Within transition-state theory on r²SCAN+rVV10, the reaction O-H* + HfCl4 → O-HfCl3* + HCl at a full inhibitor layer of trimethoxy(phenyl)silane (bound by SiPh(OMe)3 + H* → SiC8H11O2* + CH4O; 2.1 per nm²), less one molecule per cell, on amorphous SiO$_{2}$ surface with an OH density of 4.1 nm⁻² (1.45 nm² cell, gas at 10 Pa) (remark: not checked against measurements; one patch of a glass that a learned potential made; the reference layer relaxed to a lower form; the slab has a lower form; with estimated vibrations) is found to have a Arrhenius activation energy of the reaction from the adsorbed state (250 °C) of 0.59 eV, a log10 of the prefactor of the reaction from the adsorbed state in s⁻¹ (250 °C) of 13.1, a log10 of the rate constant of the reaction from the adsorbed state in s⁻¹ (250 °C) of 7.5, a log10 of the reverse rate constant in s⁻¹ (250 °C) of 10.6, a Arrhenius activation energy of desorption of the gaseous product (250 °C) of 0.37 eV and a log10 of the prefactor of desorption of the gaseous product in s⁻¹ (250 °C) of 15.6.
The reaction [CH3O3S]* + Mo(CO)6 → [CH3O3S]Mo(CO)5* + CO at a full inhibitor layer of methanesulfonic acid (bound by MeSO3H + OH* → CH3SO3* + H2O; 3.6 per nm²), less one molecule per cell, on amorphous Al$_{2}$O$_{3}$ surface with an OH density of 7.2 nm⁻² (1.11 nm² cell, gas at 10 Pa) was studied in transition-state theory on HSE06-D3(BJ)//r²SCAN+rVV10 (remark: not checked against measurements; one patch of a glass that a learned potential made; the slab has a lower form; with estimated vibrations), where its Arrhenius activation energy of the reaction from the adsorbed state (250 °C) equals 1.43 eV, its log10 of the rate constant of the reaction from the adsorbed state in s⁻¹ (250 °C) equals -0.9, its log10 of the reverse rate constant in s⁻¹ (250 °C) equals 7.9 and its log10 of the reaction probability per collision (250 °C) equals -11.1.
The reaction CoCp(CO)2 → C7H4CoO2* + H* (by C-H scission; CoCp(CO)2 = dicarbonyl(cyclopentadienyl)cobalt) at a full inhibitor layer of acetylacetone (enol) (bound by Hacac → C5H7O2* + ½ H2; 2.5 per nm²) on bare (0001) face of ruthenium (1.57 nm² cell, gas at 10 Pa) was studied in transition-state theory on optB88-vdW//r²SCAN+rVV10 (remark: not checked against measurements; the inhibitors move aside, over an unknown barrier; with estimated vibrations), where its Arrhenius activation energy of the reaction from the adsorbed state (250 °C) equals 1.09 eV, its log10 of the rate constant of the reaction from the adsorbed state in s⁻¹ (250 °C) equals 1.1, its log10 of the reverse rate constant in s⁻¹ (250 °C) equals 9.5 and its log10 of the reaction probability per collision (250 °C) equals -9.2.
The reaction O-H* + MoO2Cl2 → O-MoO2Cl* + HCl on native oxide of tungsten, modeled as amorphous WO$_{3}$ with 4.1 OH per nm² (1.46 nm² cell, gas at 10 Pa) was studied in transition-state theory on rev-vdW-DF2//r²SCAN+rVV10 (remark: this method missed its lab check on sticking probabilities; a lower path may exist; one patch of a glass that a learned potential made; other bonds change too), where its Arrhenius activation energy of the reaction from the adsorbed state (250 °C) equals 0.33 eV, its log10 of the rate constant of the reaction from the adsorbed state in s⁻¹ (250 °C) equals 8.8, its log10 of the reverse rate constant in s⁻¹ (250 °C) equals 10.9 and its log10 of the reaction probability per collision (250 °C) equals -4.0.
The reaction Ru(tmm)(CO)3 → Ru(CO)3* + tmm* (Ru(tmm)(CO)3 = tricarbonyl(trimethylenemethane)ruthenium) at a full inhibitor layer of butanethiol (bound by BuSH → C4H9S* + H*; 5.1 per nm²) on bare (001) face of TiSi$_{2}$ in the C54 structure (Strukturbericht notation) (1.57 nm² cell, gas at 10 Pa) was studied in transition-state theory on optB88-vdW//r²SCAN+rVV10 (remark: not checked against measurements; a surface atom is drawn up, over an unknown barrier; from a constrained structure, not a true saddle; its electronic state is in doubt; other bonds change too; the slab has a lower form; with estimated vibrations), where its Arrhenius activation energy of the reaction from the adsorbed state (250 °C) equals 3.40 eV, its log10 of the rate constant of the reaction from the adsorbed state in s⁻¹ (250 °C) equals -21.3 and its log10 of the reaction probability per collision (250 °C) equals -34.5.
Within transition-state theory on r²SCAN+rVV10, the reaction Mo(C6H6)2 → C12H11Mo* + H* (by C-H scission) at a full inhibitor layer of bis(dimethylamino)dimethylsilane (bound by SiMe2(NMe2)2 → SiC6H17N2* + ½ H2; 2.0 per nm²) on bare (110) face of molybdenum (1.54 nm² cell, gas at 10 Pa) (remark: not checked against measurements; an unconfirmed saddle; the inhibitors move aside, over an unknown barrier; with estimated vibrations) is found to have a Arrhenius activation energy of the reaction from the adsorbed state (250 °C) of 1.56 eV, a log10 of the prefactor of the reaction from the adsorbed state in s⁻¹ (250 °C) of 11.8, a log10 of the rate constant of the reaction from the adsorbed state in s⁻¹ (250 °C) of -3.3 and a log10 of the reverse rate constant in s⁻¹ (250 °C) of 6.3.
Within transition-state theory on rev-vdW-DF2//r²SCAN+rVV10, the reaction Ru(C6H6)(chd) → Ru(chd)* + C6H6* (Ru(C6H6)(chd) = (benzene)(1,3-cyclohexadiene)ruthenium) on bare (0001) face of cobalt (0.84 nm² cell, gas at 10 Pa) (remark: this method missed its lab check on sticking probabilities; a higher saddle may lie on the way; crowded by its periodic images; the adsorbed molecule has a nearly broken bond; the saddle may be that of another motion) is found to have a Arrhenius activation energy of the reaction from the adsorbed state (250 °C) of 0.59 eV, a log10 of the rate constant of the reaction from the adsorbed state in s⁻¹ (250 °C) of 6.9 and a log10 of the forward rate per site in s⁻¹, ignoring the reverse reaction (250 °C) of 4.2.
The reaction [C4H9O3P]H* + MoO2Cl2 → [C4H9O3P]MoO2Cl* + HCl at a full inhibitor layer of butylphosphonic acid (bound by BuPO3H2 + OH* → PC4H10O3* + H2O; 3.4 per nm²) on model native oxide of Mo: a-MoO$_{3}$, 4.1 OH nm⁻² (1.46 nm² cell, gas at 10 Pa) was studied in transition-state theory on rev-vdW-DF2//r²SCAN+rVV10 (remark: not checked against measurements; from a constrained structure, not a true saddle; one patch of a glass that a learned potential made; with estimated vibrations), where its Arrhenius activation energy of the reaction from the adsorbed state (400 °C) equals 0.56 eV, its log10 of the rate constant of the reaction from the adsorbed state in s⁻¹ (400 °C) equals 9.1 and its log10 of the reaction probability per collision (400 °C) equals -5.3.
The reaction N-H* + MoO2Cl2 → N-MoO2Cl* + HCl at a full inhibitor layer of 2,2,6,6-tetramethyl-3,5-heptanedione (enol) (bound by Hthd + NH2* → C11H19O2* + NH3; 1.7 per nm²) on a-Si$_{3}$N$_{4}$ surface bearing 4.3 NH$_{2}$ groups and 4.3 NH groups per nm² (1.16 nm² cell, gas at 10 Pa) was studied in transition-state theory on HSE06-D3(BJ)//r²SCAN+rVV10 (remark: not checked against measurements; from a constrained structure, not a true saddle; its edge-sharing tetrahedra may be unusually reactive; one patch of a glass that a learned potential made; the slab has a lower form; with estimated vibrations), where its Arrhenius activation energy of the reaction from the adsorbed state (400 °C) equals 1.56 eV, its log10 of the rate constant of the reaction from the adsorbed state in s⁻¹ (400 °C) equals 0.7 and its log10 of the reaction probability per collision (400 °C) equals -13.4.
Within transition-state theory on rev-vdW-DF2//r²SCAN+rVV10, the reaction Hf(NMe2)4 → C8H23HfN4* + H* (by C-H scission; Hf(NMe2)4 = tetrakis(dimethylamido)hafnium) at a full inhibitor layer of aniline (bound by aniline → C6H6N* + ½ H2; 4.3 per nm²) on clean NiAl(110) surface (0.92 nm² cell, gas at 10 Pa) (remark: not checked against measurements; a higher saddle may lie on the way; an unconfirmed saddle; the inhibitors move aside, over an unknown barrier; with estimated vibrations) is found to have a Arrhenius activation energy of the reaction from the adsorbed state (250 °C) of 3.09 eV, a log10 of the rate constant of the reaction from the adsorbed state in s⁻¹ (250 °C) of -21.2, a log10 of the reverse rate constant in s⁻¹ (250 °C) of -5.8 and a log10 of the reaction probability per collision (250 °C) of -34.9.
Within transition-state theory on optB88-vdW//r²SCAN+rVV10, the reaction O-H* + HfCp(NMe2)3 → O-Hf(C5H5)(NMe2)2* + HNMe2 (HfCp(NMe2)3 = (cyclopentadienyl)tris(dimethylamido)hafnium) at a full inhibitor layer of trichloro(propyl)silane (bound by Si(nPr)Cl3 + H* → SiC3H7Cl2* + HCl; 2.5 per nm²), less one molecule per cell, on amorphous HfO$_{2}$ surface with an OH density of 6.7 nm⁻² (1.19 nm² cell, gas at 10 Pa) (remark: not checked against measurements; a surface atom is drawn up, over an unknown barrier; from a constrained structure, not a true saddle; one patch of a glass that a learned potential made; the top may be a constrained point on the way into the layer; with estimated vibrations) is found to have a Arrhenius activation energy of the reaction from the adsorbed state (250 °C) of 1.35 eV, a log10 of the rate constant of the reaction from the adsorbed state in s⁻¹ (250 °C) of -4.9, a log10 of the reverse rate constant in s⁻¹ (250 °C) of 5.4 and a log10 of the reaction probability per collision (250 °C) of -11.5.
Within transition-state theory on ωB97M-V//r²SCAN+rVV10, the reaction O-H* + Ru(EtCp)(dmpd) → O-Ru(EtCp)* + Hdmpd (Ru(EtCp)(dmpd) = (2,4-dimethylpentadienyl)(ethylcyclopentadienyl)ruthenium) on amorphous Ta2O5 with 4.7 OH per nm² (1.27 nm² cell, gas at 10 Pa) (remark: r2SCAN+rVV10 missed its lab check on sticking probabilities; a lower path may exist; one patch of a glass that a learned potential made; the saddle may be that of another motion; the slab has a lower form; with estimated vibrations) is found to have a Arrhenius activation energy of the reaction from the adsorbed state (250 °C) of 0.77 eV, a log10 of the rate constant of the reaction from the adsorbed state in s⁻¹ (250 °C) of 5.5, a log10 of the reverse rate constant in s⁻¹ (250 °C) of 10.8 and a log10 of the forward rate per site in s⁻¹, ignoring the reverse reaction (250 °C) of 4.0.
The reaction [C4H9S]* + TiCl4 → Cl* + [C4H9S]TiCl3 at a full inhibitor layer of butanethiol (bound by BuSH → C4H9S* + ½ H2; 5.6 per nm²), less one molecule per cell, on clean TiN(100) surface (1.78 nm² cell, gas at 10 Pa) was studied in transition-state theory on optB88-vdW//r²SCAN+rVV10 (remark: not checked against measurements; from a constrained structure, not a true saddle; its electronic state is in doubt; the reference layer relaxed to a lower form; with estimated vibrations), where its Arrhenius activation energy of the reaction from the adsorbed state (250 °C) equals 1.15 eV and its log10 of the rate constant of the reaction from the adsorbed state in s⁻¹ (250 °C) equals 0.1.
Within transition-state theory on rev-vdW-DF2//r²SCAN+rVV10, the reaction ZrCl4 → ZrCl3* + Cl* at a full inhibitor layer of butanethiol (bound by BuSH → C4H9* + S* + ½ H2; 2.7 per nm²) on bare (110) face of tungsten (1.48 nm² cell, gas at 10 Pa) (remark: not checked against measurements; from a constrained structure, not a true saddle; the inhibitors move aside, over an unknown barrier; the top may be a constrained point on the way into the layer; with estimated vibrations) is found to have a Arrhenius activation energy of the reaction from the adsorbed state (250 °C) of 0.84 eV, a log10 of the rate constant of the reaction from the adsorbed state in s⁻¹ (250 °C) of 5.3, a log10 of the reverse rate constant in s⁻¹ (250 °C) of 6.1 and a log10 of the forward rate per site in s⁻¹, ignoring the reverse reaction (250 °C) of -0.9.
Within transition-state theory on rev-vdW-DF2//r²SCAN+rVV10, the reaction SiMe2(NMe2)2 → C6H17N2Si* + H* (by C-H scission; SiMe2(NMe2)2 = bis(dimethylamino)dimethylsilane) on bare (111) face of copper (0.88 nm² cell, gas at 10 Pa) (remark: this method missed its lab check on sticking probabilities) is found to have a Arrhenius activation energy of the reaction from the adsorbed state (250 °C) of 0.79 eV, a log10 of the rate constant of the reaction from the adsorbed state in s⁻¹ (250 °C) of 7.3, a log10 of the reverse rate constant in s⁻¹ (250 °C) of 11.8 and a log10 of the reaction probability per collision (250 °C) of -5.9.
Within transition-state theory on ωB97M-V//r²SCAN+rVV10, the reaction Cl* + SiH4 → H* + SiH3Cl on Si(100)-2×1:Cl, with a single Cl on every dimer atom (1.18 nm² cell, gas at 10 Pa) (remark: r2SCAN+rVV10 missed its lab check on sticking probabilities) is found to have a Arrhenius activation energy of the reaction from the adsorbed state (250 °C) of 1.63 eV, a log10 of the rate constant of the reaction from the adsorbed state in s⁻¹ (250 °C) of -5.2, a log10 of the reverse rate constant in s⁻¹ (250 °C) of -2.6 and a log10 of the reaction probability per collision (250 °C) of -17.9.